DFT results

compound & case & functional & remark & ⁶⁹Ga quadrupole coupling constant [MHz] \\
\hline
gallium nitride & Pb$_{\mathrm{Ga}}$, charge 0, spin 1/2, about C3v symmetry, nucleus: Ga with 4 N at 1.92 to 1.96 Å, 3.96 Å from the atom with the most spin, mean of 6 alike & DD-PBE0 on HSE06 geometries & the sign means little, as η is near 1 & -5.89 \\